compound & case & theory & remark & Bader atomic charge Q(Ar) [e] & greatest distance moved by any atom of the glass [Å] & energy cost of deforming the glass [eV] \\
\hline
glassy GeO$_2$ & one Ar atom, energetically preferred site in one glass model, centered 2.87 Å from the nearest atom of the unperturbed network, closest approach Ar–O at 2.99 Å, guest at rest & r²SCAN+rVV10 & a learned potential made the glass & 0.00 & 0.22 & 0.02 \\